When Si:As (Fd-3m, [As] = 7.7×10²⁰ cm⁻³, 1.56% of Si sites) (periodically repeated neutral dopants, lattice constants fixed at the undoped r2SCAN values, no SOC) is calculated with HSE06 on r2SCAN geometries (remark: this method missed its lab check), the theoretical Δ(E_C − E_V) of the pristine host with the same density n of jellium-compensated electrons is -0.024 eV, the electron optical mass in the jellium-doped pure host at equal carrier density is 0.351 m0 and the unscreened free-carrier plasma energy of the undoped crystal with as many electrons and a uniform neutralising background is 1.75 eV.

When Si:As (Fd-3m, [As] = 3.9×10²⁰ cm⁻³, 0.781% of Si sites) (periodically repeated neutral dopants, lattice constants fixed at the undoped r2SCAN values, no SOC) is calculated with HSE06 on r2SCAN geometries (remark: this method missed its lab check), the theoretical Δ(E_C − E_V) of the pristine host with the same density n of jellium-compensated electrons is -0.014 eV, the electron optical mass in the jellium-doped pure host at equal carrier density is 0.332 m0 and the unscreened free-carrier plasma energy of the undoped crystal with as many electrons and a uniform neutralising background is 1.27 eV.

We ran LAK on r2SCAN geometries on carbon-doped InP (F-43m) with a dopant concentration of 6.1×10²⁰ atoms/cm³ (3.12% of the phosphorus replaced) (non-SOC calculation, ordered array of charge-neutral dopants, undoped r2SCAN+rVV10 cell parameters) (remark: the same calculation in HSE06 missed its lab check) and found that its theoretical ΔE_g (undoped host, same hole density, jellium background) is 0.009 eV, its upward shift of the absorption onset energy (pristine host, same hole density, uniform neutralising background) is 0.324 eV, its hole optical mass in the jellium-doped pure host at equal carrier density is 0.554 m0 and its unscreened intraband plasma energy ħω_p of the undoped host cell charged with an equal number of holes in jellium is 1.24 eV.

We ran TASK on r2SCAN geometries on GaAs (F-43m) with Be on 6.25% of the Ga sites (1.4×10²¹ cm⁻³) (periodic array of neutral dopants, at the undoped r2SCAN lattice, no spin-orbit coupling) (remark: the same calculation in HSE06 missed its lab check) and found that its theoretical ΔE_g (undoped host, same hole density, jellium background) is 0.013 eV, its upward shift of the absorption onset energy (pristine host, same hole density, uniform neutralising background) is 0.648 eV, its hole optical mass in the jellium-doped pure host at equal carrier density is 0.429 m0 and its unscreened intraband plasma energy ħω_p of the undoped host cell charged with an equal number of holes in jellium is 2.10 eV.

We ran LAK on r2SCAN geometries on ZnO (P63mc) with Zr on 1.39% of the Zn sites (5.9×10²⁰ cm⁻³) (periodic array of neutral dopants, at the undoped r2SCAN lattice, no spin-orbit coupling) (remark: the same calculation in HSE06 missed its lab check) and found that its theoretical Δ(E_C − E_V) of the pristine host with the same density n of jellium-compensated electrons is -0.009 eV, its increase in the absorption threshold energy on adding the same number of electrons to the undoped host in jellium is 1.314 eV, its electron optical mass in the jellium-doped pure host at equal carrier density is 0.469 m0 and its unscreened free-carrier plasma energy of the undoped crystal with as many electrons and a uniform neutralising background is 1.86 eV.

We ran TASK on r2SCAN geometries on Al-doped 4H-SiC (P6₃mc, 0.781% of Si sites substituted, 3.8×10²⁰ cm⁻³) (charge-neutral periodic doping, hexagonal site bonded to 4 carbon atoms, cell fixed to the undoped r2SCAN lattice, dopant site symmetry 3m, no spin-orbit interaction) (remark: the same calculation in HSE06 missed its lab check; another form is close in energy, and other methods may prefer it) and found that its theoretical ΔE_g (undoped host, same hole density, jellium background) is 0.010 eV, its hole optical mass in the jellium-doped pure host at equal carrier density is 1.14 m0 and its unscreened intraband plasma energy ħω_p of the undoped host cell charged with an equal number of holes in jellium is 0.677 eV.

When 2H-MoSe2 (P63/mmc) with Nb on 2% of the Mo sites (3.2×10²⁰ cm⁻³) (bulk layered crystal, periodic array of neutral dopants, at the undoped r2SCAN+rVV10 lattice, no spin-orbit coupling) is calculated with TASK on r2SCAN+rVV10 geometries (remark: the same calculation in HSE06 missed its lab check), the theoretical ΔE_g (undoped host, same hole density, jellium background) is 0.003 eV, the hole optical mass in the jellium-doped pure host at equal carrier density is 0.911 m0 and the unscreened intraband plasma energy ħω_p of the undoped host cell charged with an equal number of holes in jellium is 0.699 eV.

We ran LAK on r2SCAN+rVV10 geometries on the 2H polytype of MoS2 (P63/mmc) with niobium replacing 12.5% of the molybdenum (2.3×10²¹ dopant atoms per cm³) (bulk layered structure, periodically repeated neutral impurities, r2SCAN+rVV10 lattice of the pure host, spin-orbit coupling not included) (remark: the same calculation in HSE06 missed its lab check) and found that its theoretical ΔE_g (undoped host, same hole density, jellium background) is 0.011 eV, its hole optical mass in the jellium-doped pure host at equal carrier density is 0.978 m0 and its unscreened intraband plasma energy ħω_p of the undoped host cell charged with an equal number of holes in jellium is 1.80 eV.

When the P-4m2 phase of Si3Ge with aluminum substituted for 1.04% of its silicon atoms (3.8×10²⁰ dopants per cm³) (ordered alloy, periodic array of neutral dopants, site beside 2 Si and 2 Ge, at the undoped r2SCAN lattice, site symmetry mm2, no spin-orbit coupling) is calculated with LAK on r2SCAN geometries (remark: the same calculation in HSE06 missed its lab check; another form is close in energy, and other methods may prefer it), the theoretical ΔE_g (undoped host, same hole density, jellium background) is 0.007 eV, the hole optical mass in the jellium-doped pure host at equal carrier density is 0.340 m0 and the unscreened intraband plasma energy ħω_p of the undoped host cell charged with an equal number of holes in jellium is 1.24 eV.

We ran TASK on r2SCAN geometries on 1.5×10²¹ cm⁻³ B-doped Si3Ge (P-4m2 host, Ge-site dopant fraction 12.5%) (chemically ordered alloy, periodic neutral impurities, r2SCAN lattice of the undoped host, spin-orbit coupling neglected) (remark: the same calculation in HSE06 missed its lab check) and found that its theoretical ΔE_g (undoped host, same hole density, jellium background) is 0.034 eV, its hole optical mass in the jellium-doped pure host at equal carrier density is 0.345 m0 and its unscreened intraband plasma energy ħω_p of the undoped host cell charged with an equal number of holes in jellium is 2.45 eV.

We ran r2SCAN on SiGe (F-43m) with Ga on 0.926% of the Si sites (2.2×10²⁰ cm⁻³) (ordered alloy, periodic array of neutral dopants, at the undoped r2SCAN lattice, no spin-orbit coupling) (remark: the same calculation in HSE06 missed its lab check) and found that its theoretical ΔE_g (undoped host, same hole density, jellium background) is 0.005 eV, its hole optical mass in the jellium-doped pure host at equal carrier density is 0.288 m0 and its unscreened intraband plasma energy ħω_p of the undoped host cell charged with an equal number of holes in jellium is 1.02 eV.

We ran TASK on r2SCAN geometries on SiGe (F-43m) with Ga on 0.926% of the Ge sites (2.2×10²⁰ cm⁻³) (ordered alloy, periodic array of neutral dopants, at the undoped r2SCAN lattice, no spin-orbit coupling) (remark: the same calculation in HSE06 missed its lab check) and found that its theoretical ΔE_g (undoped host, same hole density, jellium background) is 0.005 eV, its hole optical mass in the jellium-doped pure host at equal carrier density is 0.264 m0 and its unscreened intraband plasma energy ħω_p of the undoped host cell charged with an equal number of holes in jellium is 1.06 eV.

When InGaZnO4 (space group R3m) doped with 1.4×10²¹ cm⁻³ Zr on 11.1% of the Zn sites (layered Ga/Zn ordering, periodically repeated neutral impurities, r2SCAN lattice of the pure host crystal, spin-orbit coupling not included) is calculated with TASK on r2SCAN geometries (remark: the same calculation in HSE06 missed its lab check), the theoretical Δ(E_C − E_V) of the pristine host with the same density n of jellium-compensated electrons is -0.064 eV, the increase in the absorption threshold energy on adding the same number of electrons to the undoped host in jellium is 1.755 eV, the electron optical mass in the jellium-doped pure host at equal carrier density is 0.624 m0 and the unscreened free-carrier plasma energy of the undoped crystal with as many electrons and a uniform neutralising background is 2.45 eV.

When Si3Ge (P-4m2) with In on 2.08% of the Si sites (7.5×10²⁰ cm⁻³) (ordered alloy, periodic array of neutral dopants, site beside 2 Si and 2 Ge, at the undoped r2SCAN lattice, site symmetry mm2, no spin-orbit coupling) is calculated with HSE06 on r2SCAN geometries (remark: this method missed its lab check; another form is close in energy, and other methods may prefer it), the theoretical ΔE_g (undoped host, same hole density, jellium background) is -0.022 eV, the hole optical mass in the jellium-doped pure host at equal carrier density is 0.343 m0 and the unscreened intraband plasma energy ħω_p of the undoped host cell charged with an equal number of holes in jellium is 1.74 eV.

We ran r2SCAN on InGaZnO4 (R3m) with Sc on 25% of the Zn sites (3.1×10²¹ cm⁻³) (crystal with Ga and Zn in separate layers, periodic array of neutral dopants, at the undoped r2SCAN lattice, no spin-orbit coupling) (remark: the same calculation in HSE06 missed its lab check) and found that its theoretical Δ(E_C − E_V) of the pristine host with the same density n of jellium-compensated electrons is -0.003 eV, its increase in the absorption threshold energy on adding the same number of electrons to the undoped host in jellium is 1.999 eV, its electron optical mass in the jellium-doped pure host at equal carrier density is 0.656 m0 and its unscreened free-carrier plasma energy of the undoped crystal with as many electrons and a uniform neutralising background is 2.54 eV.

We ran LAK on r2SCAN geometries on Si:Bi (Fd-3m, [Bi] = 9.2×10²⁰ cm⁻³, 1.85% of Si sites) (periodically repeated neutral dopants, lattice constants fixed at the undoped r2SCAN values, no SOC) (remark: the same calculation in HSE06 missed its lab check) and found that its theoretical Δ(E_C − E_V) of the pristine host with the same density n of jellium-compensated electrons is -0.005 eV, its electron optical mass in the jellium-doped pure host at equal carrier density is 0.379 m0 and its unscreened free-carrier plasma energy of the undoped crystal with as many electrons and a uniform neutralising background is 1.83 eV.

When Si3Ge in the P-4m2 structure with 0.694% substitution of Si by P (dopant density 2.5×10²⁰ cm⁻³) (ordered alloy, periodic array of neutral dopants, site beside 4 Si, at the undoped r2SCAN lattice, site symmetry -42m, no spin-orbit coupling) is calculated with TASK on r2SCAN geometries (remark: the same calculation in HSE06 missed its lab check; another form is close in energy, and other methods may prefer it), the theoretical Δ(E_C − E_V) of the pristine host with the same density n of jellium-compensated electrons is -0.010 eV.

When β-phase Ga2O3 (C2/m) doped on Ga sites to Ge/(Ge + Ga) = 1.67 at.% (6.3×10²⁰ Ge atoms/cm³) (r2SCAN cell dimensions of the dopant-free crystal, periodic neutral dopants on 4-coordinate sites with O ligands, local point group m, spin-orbit effects excluded) is calculated with r2SCAN (remark: the same calculation in HSE06 missed its lab check; another form is close in energy, and other methods may prefer it), the theoretical Δ(E_C − E_V) of the pristine host with the same density n of jellium-compensated electrons is -0.008 eV, the increase in the absorption threshold energy on adding the same number of electrons to the undoped host in jellium is 0.840 eV, the electron optical mass in the jellium-doped pure host at equal carrier density is 0.389 m0 and the unscreened free-carrier plasma energy of the undoped crystal with as many electrons and a uniform neutralising background is 1.50 eV.

When 3C-SiC (F-43m) with Sb on 3.7% of the Si sites (1.8×10²¹ cm⁻³) (periodic array of neutral dopants, at the undoped r2SCAN lattice, no spin-orbit coupling) is calculated with LAK on r2SCAN geometries (remark: the same calculation in HSE06 missed its lab check), the theoretical Δ(E_C − E_V) of the pristine host with the same density n of jellium-compensated electrons is -0.060 eV, the electron optical mass in the jellium-doped pure host at equal carrier density is 0.385 m0 and the unscreened free-carrier plasma energy of the undoped crystal with as many electrons and a uniform neutralising background is 2.53 eV.

When sulfur-doped InAs (F-43m) with a dopant concentration of 5.6×10²⁰ atoms/cm³ (3.12% of the arsenic replaced) (non-SOC calculation, ordered array of charge-neutral dopants, undoped r2SCAN+rVV10 cell parameters) is calculated with TASK on r2SCAN geometries (remark: the same calculation in HSE06 missed its lab check), the theoretical Δ(E_C − E_V) of the pristine host with the same density n of jellium-compensated electrons is -0.019 eV.

We ran r2SCAN on Ge:Al (Fd-3m, [Al] = 3.4×10²⁰ cm⁻³, 0.781% of Ge sites) (neutral dopants in a periodic supercell, undoped r2SCAN lattice parameters, without SOC, CBM taken at L) (remark: the same calculation in HSE06 missed its lab check; the band edge that is followed isn't the host's outermost in this method) and found that its theoretical ΔE_g (undoped host, same hole density, jellium background) is 0.004 eV.

We ran TASK on r2SCAN geometries on selenium-doped GaAs (F-43m) with a dopant concentration of 8.1×10²⁰ atoms/cm³ (3.7% of the arsenic replaced) (periodically repeated neutral dopants, lattice constants fixed at the undoped r2SCAN values, no SOC) (remark: the same calculation in HSE06 missed its lab check) and found that its theoretical Δ(E_C − E_V) of the pristine host with the same density n of jellium-compensated electrons is -0.015 eV.

When c-Ge (Fd-3m) containing 1.4×10²¹ Ga atoms per cm³ on lattice sites (3.12 at.%) (neutral dopants in a periodic supercell, undoped r2SCAN lattice parameters, without SOC, CBM taken at L) is calculated with HSE06 on r2SCAN geometries (remark: this method missed its lab check; the band edge that is followed isn't the host's outermost in this method), the theoretical ΔE_g (undoped host, same hole density, jellium background) is -0.017 eV.

We ran HSE06 on r2SCAN geometries on magnesium-doped InAs (F-43m) with a dopant concentration of 6.6×10²⁰ atoms/cm³ (3.7% of the indium replaced) (non-SOC calculation, ordered array of charge-neutral dopants, undoped r2SCAN+rVV10 cell parameters) (remark: this method missed its lab check) and found that its theoretical ΔE_g (undoped host, same hole density, jellium background) is -0.012 eV, its upward shift of the absorption onset energy (pristine host, same hole density, uniform neutralising background) is 0.408 eV, its hole optical mass in the jellium-doped pure host at equal carrier density is 0.455 m0 and its unscreened intraband plasma energy ħω_p of the undoped host cell charged with an equal number of holes in jellium is 1.41 eV.